DFT results

1. amorphous indium gallium oxide with an atomic In:Ga ratio of 3:1, H atom (neighbours In at 1.72 Å (which has 5 O); nearest O at 2.52 and 2.56 Å) at an O vacancy holding one H (charge -1; as H on metal; the missing O was bonded to 3 In and 1 Ga; nearest metals Ga at 1.7 Å, In at 1.9 Å, In at 2.4 Å, In at 2.5 Å and In at 3.6 Å): r²SCAN (remark: such values missed their lab check, which had only other elements; a learned potential made the glass; it may ionize in a larger cell; metals trap two of the electrons, and in HSE06 such forms are almost never as stable as charge +1) quadrupole coupling C_Q of ²H 0.064 MHz, field-gradient asymmetry η 0.04
2. zircon-type HfSiO₄, P–F complex (P_{Si}–F_{O}), charge 0, atom: F with 2 Hf at 2.06 to 2.20 Å and 2 O at 2.38 to 2.46 Å, part of the defect: PBEsol ΔSCF on r²SCAN geometries (remark: such values missed their lab check, which had only other elements) core-level F 1s binding-energy shift (relative to F on O's site at charge +1) -3.10 eV
3. amorphous indium zinc oxide with an atomic In:Zn ratio of 1:1, O atom (bonded to 3 In and 1 Zn; 3.00 Å from the defect) at an O vacancy (charge 0; the missing O was bonded to 2 In and 2 Zn; nearest metals Zn at 1.7 Å, In at 1.8 Å, In at 2.1 Å, Zn at 2.3 Å and Zn at 3.0 Å): r²SCAN (remark: not checked against measurements; a learned potential made the glass; with the core hole its sign may differ) initial-state O 1s binding-energy shift (relative to its element's mean in the defect-free film) -0.26 eV, initial-state O 1s binding-energy shift (relative to the same atom without the defect) 0.09 eV
4. clean rutile SnO₂ (110) surface, ordered monolayer of the carboxylic acid C12H25NO2 (R-COOH → RCOO* + H*, R = 11-aminoundecyl, H* on a surface anion): r²SCAN+rVV10 on rev-vdW-DF2 geometries (remark: not checked against measurements; sensitive to the slab's thickness; a small difference, which magnifies errors; at one density or more, not every molecule is bonded to the surface; at one density or more, protons moved, so the layer isn't quite the equation's product) reaction energy per added molecule (on going from 3.11 to 4.66 per nm², negative if favourable) -2.0 eV
5. low-cristobalite SiO₂(101) (single-silanol coverage: 4.9 nm⁻²), band of the Si-O stretch of OH bonded to Hf and Si (one mode per cell) at the reacting site after the step O-HfCl3* + tBuOH → O-HfCl2(OtBu)* + HCl (earlier: HfCl4 binds at O-H and loses Cl as HCl), cell area 1.6 nm²: GGA-PBEsol (remark: the product may have lower forms) mean length of the stretching bonds 1.682 Å
6. amorphous indium zinc oxide with an atomic In:Zn ratio of 1:5, interstitial H (charge 0; as H on metal; nearest metals Zn at 1.7 Å, Zn at 1.8 Å, Zn at 2.9 Å, Zn at 3.2 Å and Zn at 3.2 Å): HSE (remark: not checked against measurements; a learned potential made the glass) energy relative to the mean of the two neighbouring charge states (positive if this form is never stable, counting only the hydride at -1) 2.04 eV
7. N penetration TS at Al₃Ti(110) (Al-terminated), Γ_N = 10.0 nm⁻² (7 atoms per cell), only the most weakly bound adatom displaced, between the most stable site 0–2.15 Å deep and the most stable site 2.15–5 Å deep: rev-vdW-DF2 (remark: the layer reconstructs the surface, and other reconstructions may be lower; a whole plane shifted sideways, so it may depend on the slab's size; the saddle leads to a state with a displaced host atom) height of N above the clean surface's top atoms -0.84 Å, distance from N to the nearest Al 1.90 Å, distance from N to the nearest other N of the layer 2.71 Å, Bader charge of N -2.38 e
8. Sb in place of one Mo atom in the top plane of the Mo(111) surface: BEEF-vdW on rescaled rev-vdW-DF2 geometries (remark: the same calculation in rev-vdW-DF2 missed its lab check on pure metals) substitution energy (Sb taken from gaseous SbH3 minus 3/2 H2, Mo returned to solid Mo) -3.52 eV, segregation energy (from the like site 5.2 Å deep, negative if this site is favored) -3.29 eV
9. zinc blende ZnS, interstitial H atom, charge +1, C3v symmetry, local vibrational mode: the 3rd highest of 4 found about its light atoms, 2-fold degenerate, in a phonon gap: r²SCAN (remark: its lab check passed, but had no case like this; less sure, as it changed much with one k-point) harmonic wavenumber 245 cm-1, harmonic wavenumber (D in place of the defect's H) 232 cm-1
10. diamond cubic Si [Fd-3m], Ag on Si's site, charge +1, spin 1, about Cs symmetry, nucleus: Si with 4 Si at 2.35 to 2.36 Å, 5.84 Å from the atom with the most spin, mean of 4 alike: HSE (remark: the ground state is unsure) net spin on the atom (in its Voronoi cell) 0.015 electrons, net s spin on the atom (in its PAW sphere) 0.001 electrons, net p spin on the atom (in its PAW sphere) 0.006 electrons, net d spin on the atom (in its PAW sphere) 0.001 electrons
11. hexagonal ZnO [P6₃mc], wurtzite-type, compressed along [21̄1̄0] with transverse and shear stresses relaxed to zero: r²SCAN (remark: past the first instability in r2SCAN) volume change (at 26% compressive strain) -15.2 %, volume change (at 28% compressive strain) -16.8 %, volume change (at 30% compressive strain) -18.4 %
12. H-free a-SiO_xC_y with 9 at.% C (cell composition Si₄₂C₁₀O₆₄), reaction Si-C + HBr → Si-Br + H-C of one molecule with one Si-C bond, product end of the path, representative 1.89 Å Si–C bond, Si with 3 O and 1 C, departing C with 4 Si at 107°, 114° and 117° to the bond: r²SCAN+rVV10 (remark: the glass is a bond-switching model; the molecule splits at another bond first) Bader charge of the attacked Si 3.10 e, Bader charge of the leaving C -2.06 e, Bader charge of the molecule's Br -0.64 e, Bader charge of the transferred H -0.05 e
13. gas-phase dissociative ionization e⁻ + As(iPr)3 → As(iPr)2 + iPr⁺ + 2 e⁻: PBE0-D3(BJ)//ωB97X-D3(BJ) (remark: not checked against measurements) thermochemical threshold energy at 0 K 9.69 eV
14. •N≡Ga3 dangling bond with an added F, near the interface of Si₃N₄ on polar-face GaN, N-face GaN(0001̄)/Si₃N₄, interface no. 2, 1.1 Å on the GaN side: HSE (remark: one site in one model; the site was built around H, so may be tight; a lower structure may be missing; the passivant doesn't stay bonded at the defect; the defect moves or rebonds away from this site; its depth differs with its charge; not checked against measurements) binding energy (positive if bound) relative to interstitial F 4.9 Å into the GaN (Fermi level at mid-gap of GaN) 2.81 eV, binding energy (positive if bound) relative to interstitial F 4.9 Å into the GaN (Fermi level at the CBM of GaN) 2.70 eV
15. reactant complex (RC) of the silylation GaF₃(g) + Si₂Cl₆(g) → Ga(SiCl₃)F₂(g) + SiCl₃F(g), 2S+1 = 1: PBE0-D3(BJ)//ωB97X-D3(BJ) (remark: not checked against measurements) enthalpy at 298 K relative to the separated reactants -45.3 kJ/mol
16. ZrO₂ (polar orthorhombic, No. 29) doped with Sc and Mo on 12.5% and 6.25% of the cation sites respectively, fully relaxed, one Zr₂₆Sc₄Mo₂O₆₄ special quasirandom structure (SQS), single-domain, x_1 along the long axis and x_3 along P, with P referenced to fluorite: GGA-PBEsol (remark: not checked against measurements) elastic constant C11 303 GPa, elastic constant C22 338 GPa, elastic constant C33 345 GPa, elastic constant C23 110 GPa, elastic constant C13 86 GPa, elastic constant C12 111 GPa
17. amorphous indium gallium oxide with an atomic In:Ga ratio of 1:2, Ga atom (neighbours O at 1.83, 1.98, 2.10 and 2.21 Å; H at 1.56 Å; nearest metal Ga at 2.95 Å; 1.56 Å from the defect) at an O vacancy holding two H (charge 0; as two H on metals; the missing O was bonded to 3 Ga; nearest metals Ga at 1.9 Å, Ga at 2.3 Å, Ga at 2.4 Å, Ga at 2.9 Å and Ga at 3.0 Å): r²SCAN (remark: such values missed their lab check; a learned potential made the glass) quadrupole coupling C_Q of ⁷¹Ga -42.5 MHz, field-gradient asymmetry η 0.24
18. amorphous In-Ga-Zn oxide (In:Ga:Zn = 5:1:6), Zn atom (bonded to 4 O; 3.89 Å from the defect) at an O vacancy (charge +2; the missing O was bonded to 4 Zn; nearest metals Zn at 2.5 Å, Zn at 2.6 Å, Zn at 2.6 Å, Zn at 2.9 Å and Zn at 3.0 Å): HSE06 on r²SCAN geometries (remark: such values missed their lab check; a learned potential made the glass) quadrupole coupling C_Q of ⁶⁷Zn 25.0 MHz
19. bare Ge(100) p(2×2) surface with tilted dimers, W atom (bonded to 6 F, and to Ge of the surface) of intact adsorbed WF6, at a coverage of 0.78/nm²: PBEsol ΔSCF on r²SCAN+rVV10 geometries (remark: not checked against measurements; partly dissociated, with a bond stretched by over 18%; less sure, as electrons probably drifted into a level that the hole pulls down; less sure for a transition metal in a compound) core-level W 4f7/2 binding-energy shift (relative to W bonded to 6 F in gaseous WF6) -4.94 eV
20. clean anatase-TiO₂(101), reaction Zr(NMe2)4 → Zr(NMe2)3* + NMe2* (dissociative adsorption), 1.16 nm² supercell: r²SCAN+rVV10 (remark: charges from the smooth valence density) total Bader charge of the atoms that came from the gas (with the products adsorbed) 0.48 e
21. Cu [Fm3̄m], ordered substitutional alloy with Mg occupying 1/16 of the Cu sites, Cu₁₅Mg, no net charge, symmetry Im-3m, stretched along [110], other stresses zero: r²SCAN strain energy (at 8.1% tensile strain) 19.1 meV/atom, strain energy (at 8.8% tensile strain) 21.0 meV/atom, strain energy (at 10% tensile strain) 24.4 meV/atom
22. cubic ordered Mg₀.₇₅Cd₀.₂₅Te [P4̄3m], Y-for-Mg substitution, alloy with ordered site occupancies: HSE distance from the Y atom to its nearest neighbour, Te (charge +1) 2.94 Å, displacement of the Y atom from the lattice site (charge +1) 0.02 Å, distance from the Y atom to its nearest neighbour, Te (charge -1) 2.96 Å, displacement of the Y atom from the lattice site (charge -1) 0.35 Å
23. cubic ordered Ga₀.₂₅Al₀.₇₅P [P4̄3m], Mo-for-Ga substitution, alloy with ordered site occupancies: DD-RSH-CAM emission width at 300 K (hole capture at charge 0) 0.28 eV
24. Al vacancy near the SiO₂/Al₀.₂₅Ga₀.₇₅N interface, polar faces of Al₀.₂₅Ga₀.₇₅N, 1.4-Å depth in Al₀.₂₅Ga₀.₇₅N relative to interface 2, (0001̄) (N-polar) Al₀.₂₅Ga₀.₇₅N face adjoining SiO₂, bonded to 4 N atoms: HSE (remark: one site in one model) net spin moment (charge state -3) 0.00 μB, shortest distance across the vacancy, N-N (charge state -3) 3.37 Å